r2SCAN+rVV10 gives a tetragonal P4mm BaTiO₃(001) slab between two TiC(001) contacts held at the same potential (17 cation planes thick, ending in BaO, rock-salt TiC strained to fit the film, abrupt single-domain model, at the interface that the polarization points away from) (remark: not checked against measurements; the electrode is strained by up to 8.2%) a 2D density of Ba(film)···C(electrode) close contacts of 25.4 per nm², a closest Ba(film)···C(electrode) contact of 3.40 Å and an avg. contact length, film Ba to electrode C of 3.40 Å.